crystal & system & theory & remark & peak cross-section of the O K-edge absorption (the only peak) [Mb] \\
\hline
Ga2O3 with an amorphous structure & O atom (neighbours Ga at 1.84 Å (which has 4 O), Ga at 1.87 Å (4 O), Ga at 1.94 Å (4 O)), defect-free, quenched sample 7, 1 eV broadening, energy scale calibrated to ZnO's measured peak & r²SCAN with half a core hole & not checked against measurements; a learned potential made the glass & 1.29 \\